DFT results

[r²SCAN] MgO (space group Fm-3m), Rh on Mg's site, charge +1: Rh–O distance to the 6 nearest O neighbors = 2.08 Å, force constant k of the Rh–O stretch (6 nearest O atoms) = 8.5 eV/Å²